DFT results

Within DFT-LDA, a neutral S-on-Se antisite in W3VS6Se2 [Imm2] (24-atom cell) is found to have an average DOS within approximately ±0.4 eV of the Fermi level of 0.303 states/eV per atom. Experimentally, Ca3Cu2O4Br2 (I4/mmm) has a = 3.865, c = 23.62 Å (powder). Within r²SCAN+D3(BJ), Ca₃Cu₂O₄Br₂ [I4/mmm] is found to have a lattice parameter a of 3.832 Å, a c lattice constant of 23.39 Å, a density of 4.556 g/cm³, a nearest-neighbor distance averaged over all atoms of 2.259 Å and an average interlayer spacing of 11.70 Å. Cl substituting for Te (site 1 of 3) in a sheet of W2SeTe3 (1 in 18) was studied in r²SCAN+rVV10 (remark: doubtful: it includes the strain energy of another functional's geometry), where its substitution energy equals 0.2 eV. A Ge substitutional on O (Ge(O)) in zircon scandium vanadate (1 out of 24) was studied in HSE06 hybrid DFT (remark: doubtful: it includes the strain energy of another functional's geometry), where its substitution energy equals 6.4 eV. Within GW (G0W0 from r²SCAN), the (11-20) surface plane of InAlSbAs [P3m1] (4.3 Å thin film) is found to have a calculated E_g of 3.0 eV. A neutral Te vacancy (site 6 of 8) in SnGeTe2 [Cm] (48-atom cell) was studied in PBE0-1/3+SOC (remark: doubtful: the k-mesh, or the interpolation on it, may be too coarse), where its calculated maximum gap around the Fermi energy equals 0.853 eV and its calculated E_gap (HOMO-LUMO) equals 0.853 eV. Within HSE06 hybrid DFT, LaPt₃Sb (lanthanum platinum antimonide) [I4mm] (remark: doubtful: it includes the strain energy of another functional's geometry) is found to have a formation energy per atom of -1.0 eV atom⁻¹. Within DFT (PBEsol), Mn₁₂W₂CrFe intermetallic [Imm2] is found to have an average DOS within approximately ±0.4 eV of the Fermi level of 1.367 states/eV per atom, a spin polarisation in the vicinity of the Fermi level of 43.12 %, a G_VRH of 100.9 GPa, a Young's modulus (Voigt–Reuss–Hill average) of 267.4 GPa, a highest Gamma-point phonon wavenumber of the calculated cell of 305.1 cm⁻¹ and a maximum site-projected spin moment of 2.357 μB.